Computed values

r2SCAN predicts that a palladium-on-gold substitution (Pd$_{\mathrm{Au}}$) (site 2 of 5) in Au$_9$Ti (C2/m, No. 12) (on 1 of 27 sublattice sites) has an average DOS within approximately ±0.4 eV of the Fermi level of 0.452 states/eV per atom.